Simulation summary

r²SCAN+rVV10 gives the reaction MoCl5 → MoCl4* + Cl* at a full inhibitor layer of 1,3-diisopropylimidazol-2-ylidene (bound by IiPr → C9H15N2* + ½ H2; 1.7 per nm²), less one molecule per cell, on bare (100) face of TiN (simulation cell cross-section 1.78 nm²) (remark: not checked against measurements; its electronic state is in doubt) an apparent activation energy relative to the separated reactants of -5.86 eV, an activation energy from the adsorbed state of 0.86 eV, a change in transition-state energy due to the inhibitor (inhibited − uninhibited, most favorable site on each) of -0.23 eV and a reaction energy before product desorption, relative to the separated reactants of -6.80 eV.

rev-vdW-DF2//r²SCAN+rVV10 predicts that the reaction O-[C3H9Si]* + Y(MeCp)3 → O-Y(MeCp)2* + [C3H9Si]MeCp (Y(MeCp)3 = tris(methylcyclopentadienyl)yttrium) at a full inhibitor layer of (dimethylamino)trimethylsilane (bound by SiMe3(NMe2) + H* → SiC3H9* + C2H7N; 2.5 per nm²), less one molecule per cell, on non-crystalline HfO₂ with 6.7 surface OH groups per square nanometer (simulation cell cross-section 1.19 nm²) (remark: not checked against measurements; a higher saddle may lie on the way; a spectator ligand has slipped on or left its metal; one patch of a glass that a learned potential made) has an apparent activation energy relative to the separated reactants of 2.58 eV and an activation energy from the adsorbed state of 3.46 eV.

r²SCAN+rVV10 gives the reaction Mn(iPr-amd)2 → C16H33MnN4* + H* (by C-H scission; Mn(iPr-amd)2 = bis(N,N'-diisopropylacetamidinato)manganese) on bare Cu(111) (1.48 nm² cell) (remark: this method missed its lab check on barriers; crowded by its periodic images) an apparent activation energy relative to the separated reactants of -1.38 eV.

rev-vdW-DF2//r²SCAN+rVV10 gives the reaction Hf(OiPr)4 → Hf(OiPr)3* + OiPr* (Hf(OiPr)4 = tetraisopropoxohafnium) at a full inhibitor layer of butanethiol (bound by BuSH → C4H9S* + ½ H2; 6.1 per nm²), less one molecule per cell, on clean W(110) (simulation cell cross-section 1.48 nm²) (remark: not checked against measurements; from a constrained structure, not a true saddle; the reference layer relaxed to a lower form) an apparent activation energy relative to the separated reactants of 5.44 eV, an activation energy from the adsorbed state of 6.09 eV and a change in transition-state energy due to the inhibitor (inhibited − uninhibited, most favorable site on each) of 8.34 eV.

rev-vdW-DF2//r²SCAN+rVV10 predicts that the reaction O-H* + Mo(MeCp)(CO)2(NO) → O-Mo(CO)2(NO)* + MeCpH (Mo(MeCp)(CO)2(NO) = dicarbonyl(methylcyclopentadienyl)(nitrosyl)molybdenum) at a full inhibitor layer of acetic acid (bound by AcOH + OH* → C2H3O2* + H2O; 3.4 per nm²), less one molecule per cell, on non-crystalline SiO₂ with 4.1 surface OH groups per square nanometer (simulation cell cross-section 1.45 nm²) (remark: not checked against measurements; a higher saddle may lie on the way; an unconfirmed saddle; one patch of a glass that a learned potential made; the slab has a lower form) has an apparent activation energy relative to the separated reactants of 0.96 eV, an activation energy from the adsorbed state of 1.59 eV and a change in transition-state energy due to the inhibitor (inhibited − uninhibited, most favorable site on each) of 0.18 eV.

rev-vdW-DF2//r²SCAN+rVV10 predicts that the reaction [C6H6N]* + GaCl3 → Cl* + [C6H6N]GaCl2 at a full inhibitor layer of aniline (bound by aniline + OH* → C6H6N* + H2O; 4.5 per nm²), less one molecule per cell, on non-crystalline Al₂O₃ with 7.2 surface OH groups per square nanometer (simulation cell cross-section 1.11 nm²) (remark: not checked against measurements; from a constrained structure, not a true saddle; one patch of a glass that a learned potential made; the slab has a lower form) has an apparent activation energy relative to the separated reactants of -0.21 eV and an activation energy from the adsorbed state of 0.81 eV.

rev-vdW-DF2//r²SCAN+rVV10 gives the reaction [C4H9S]* + Ru(acac)3 → acac* + [C4H9S]Ru(acac)2 (Ru(acac)3 = tris(acetylacetonato)ruthenium) at a full inhibitor layer of butanethiol (bound by BuSH → C4H9S* + ½ H2; 5.7 per nm²), less one molecule per cell, on bare Ru(0001) (1.57 nm² cell) (remark: not checked against measurements; a structure isn't fully relaxed; a surface atom is drawn up, over an unknown barrier; from a constrained structure, not a true saddle) an apparent activation energy relative to the separated reactants of 6.01 eV and an activation energy from the adsorbed state of 6.82 eV.

rev-vdW-DF2//r²SCAN+rVV10 gives the reaction Ru(tmm)(CO)3 → Ru(tmm)(CO)2* + CO (Ru(tmm)(CO)3 = tricarbonyl(trimethylenemethane)ruthenium) at a full inhibitor layer of butanethiol (bound by BuSH + NH2* → C4H9S* + NH3; 3.4 per nm²) on NH₂/H-terminated Si(100)-(2×1) (one of each per dimer, all NH₂ on the same side of the dimer row) (simulation cell cross-section 1.18 nm²) (remark: not checked against measurements; a higher saddle may lie on the way) an apparent activation energy relative to the separated reactants of 2.00 eV, an activation energy from the adsorbed state of 2.41 eV and a change in transition-state energy due to the inhibitor (inhibited − uninhibited, most favorable site on each) of 0.79 eV.